Simulation summary

HSE06-D3(BJ)//r²SCAN+rVV10 run on Ge(110):Cl, neutral Ga atom on Ge's site, lateral cell area of 1.36 nm² (remark: r2SCAN+rVV10 missed its lab check; includes the strain of a crowded layer; its electronic state is in doubt) finished: E(top layer) − E(layer 6) = 0.01 eV
r²SCAN+rVV10 run on clean GaAs(110), strained by +3.0% in its plane, neutral Si atom on Ga's site, 1.44 nm² cell (remark: this method missed its lab check) finished: E(top layer) − E(layer 6) = -0.75 eV, 6th-to-2nd-layer segregation energy, negative when segregation is favoured = -0.42 eV, layer-6-to-layer-4 segregation energy, negative values favour segregation = -0.15 eV